DFT results

HSE06 gives an O vacancy with added NH near the interface of amorphous Al2O3 on amorphous InGaZnO4 (5.1 Å into the amorphous Al2O3 from interface 1) (remark: one site in one model; a metastable level; the passivant doesn't stay bonded at the defect; this method missed its lab check) a defect level (+2/+1) above E_V of a-InGaZnO4 of 1.66 eV.